[r²SCAN] a-InGaZnO (In:Ga:Zn = 1:3:6), metal with a share of the trapped electrons at interstitial H (charge -1; with two electrons trapped on metals) (remark: such values missed their lab check; a learned potential made the glass; some sites may ionize in a larger cell; some sites include a lasting rearrangement of the glass; most sites are probably less stable than at charge +1): ⁷¹Ga nuclear quadrupole coupling constant C_Q (mean absolute value, 11 sites with Ga in that position) = 19.5 MHz, minimum absolute ⁷¹Ga quadrupolar coupling constant C_Q among 11 sites where that atom is Ga = 10.4 MHz, ⁷¹Ga nuclear quadrupole coupling constant C_Q (largest absolute value, 11 sites with Ga in that position) = 26.3 MHz, 1σ variability of the ⁷¹Ga QCC magnitude (C_Q) among 11 Ga sites = 4.4 MHz
[LAK on r2SCAN geometries] Ga2O3 (amorphous), metal atom (of those within 4 Å) whose 1s level changes most at interstitial H (charge +1) (remark: such values missed their lab check; a learned potential made the glass; some sites include a lasting rearrangement of the glass): mean abs. C_Q(⁷¹Ga), 3 GaO_6 sites = 10.7 MHz
[HSE06 on r2SCAN geometries] reduced-density amorphous InGaZnO4 (ρ = 4.75 g cm⁻³), metal with a share of the trapped electrons at an O vacancy (charge 0) (remark: such values missed their lab check; a learned potential made the glass; some sites aren't minima in HSE06; some sites include a lasting rearrangement of the glass): ⁷¹Ga nuclear quadrupole coupling constant C_Q (mean absolute value, 18 sites with Ga in that position) = 18.9 MHz, minimum absolute ⁷¹Ga quadrupolar coupling constant C_Q among 18 sites where that atom is Ga = 10.3 MHz, ⁷¹Ga nuclear quadrupole coupling constant C_Q (largest absolute value, 18 sites with Ga in that position) = 28.7 MHz, 1σ variability of the ⁷¹Ga QCC magnitude (C_Q) among 18 Ga sites = 6.5 MHz
[LAK on r2SCAN geometries] indium gallium oxide (amorphous, 3 In per 1 Ga), nearest metal to an H on metal at an O vacancy holding one H (charge +1) (remark: such values missed their lab check; a learned potential made the glass; some sites aren't minima in HSE06; some sites include a lasting rearrangement of the glass): ⁷¹Ga nuclear quadrupole coupling constant C_Q (mean absolute value, 10 sites with Ga in that position) = 15.7 MHz, minimum absolute ⁷¹Ga quadrupolar coupling constant C_Q among 10 sites where that atom is Ga = 7.7 MHz, ⁷¹Ga nuclear quadrupole coupling constant C_Q (largest absolute value, 10 sites with Ga in that position) = 21.7 MHz, 1σ variability of the ⁷¹Ga QCC magnitude (C_Q) among 10 Ga sites = 4.3 MHz, average magnitude of ⁷¹Ga C_Q in GaO_3H_1 environments (7 sites) = 15.9 MHz, average magnitude of ⁷¹Ga C_Q in GaO_4H_1 environments (3 sites) = 15.3 MHz